compound  system  method  remark  result
isolated P⁰–Sn⁰ atom pair  state: lowest found, energy reference: free atoms  scalar-relativistic Hartree-Fock  not checked against measurements  two-body interaction energy at 0.25 Å separation 8017.9 eV; two-body interaction energy at 0.3 Å separation 5352.9 eV; two-body interaction energy at 0.35 Å separation 3708.8 eV; two-body interaction energy at 0.4 Å separation 2607.0 eV; two-body interaction energy at 0.45 Å separation 1882.9 eV; two-body interaction energy at 0.5 Å separation 1396.9 eV
isolated H⁰–Br⁰ atom pair  state: lowest found, energy reference: free atoms  scalar-relativistic PBE0  not checked against measurements  two-body interaction energy at 1.2 Å separation -3.039 eV